Task: estimate the r²SCAN+rVV10 result for Th₃Sb₃As (space group R3c).
Answer: heat of formation -1.21 eV atom⁻¹

Q: What does r²SCAN give for Nb₄Si (space group P4₂/mmc)?
A: The heat of formation is -0.33 eV atom⁻¹.

Task: estimate the r²SCAN result for Ca₅GeP₂ (space group Cmce).
Answer: heat of formation -1.04 eV atom⁻¹

Task: estimate the r²SCAN result for Nb₁₂Sb₄H (space group P-4m2).
Answer: heat of formation -0.36 eV atom⁻¹

Q: What does r²SCAN+rVV10 give for Au7P6 (space group Ibam) (no spin)?
A: The heat of formation is -0.12 eV atom⁻¹.

Q: What does GGA-PBEsol give for NaSrNb₃Te₃O₁₈ (space group P-3m1)?
A: The heat of formation is -1.88 eV atom⁻¹.

Q: What does r²SCAN give for Mg₃InN₃ (space group P2/m)?
A: The heat of formation is -0.63 eV atom⁻¹.

Task: estimate the HSEsol result for CuZnMnGaO₄ (space group I-4).
Answer: heat of formation -1.56 eV atom⁻¹

Q: What does r²SCAN give for Al₂IrO₅ (space group P-1)?
A: The heat of formation is -2.24 eV atom⁻¹.

Task: estimate the r²SCAN result for TaV₃Cr₂B₄ (space group I4/m).
Answer: heat of formation -0.69 eV atom⁻¹

Task: estimate the SCAN result for SbN (space group Pca21).
Answer: heat of formation 0.40 eV atom⁻¹

Task: estimate the r²SCAN+rVV10 result for YAlAs₂ (space group P2₁/c).
Answer: heat of formation -0.98 eV atom⁻¹